HfSi [Pnma], additional atom of hafnium, on a Si site, having kicked out the Si atom by r²SCAN + dilute-defect thermodynamics (remark: not checked against measurements) => effective E_f of the defect in stoichiometric material at low T 8.15 eV
Ru2Si [Pnma], additional atom of ruthenium, on a Si site, having kicked out the Si atom by r²SCAN + dilute-defect thermodynamics (remark: not checked against measurements; may depend on the cell's size) => effective E_f of the defect in stoichiometric material at low T 3.62 eV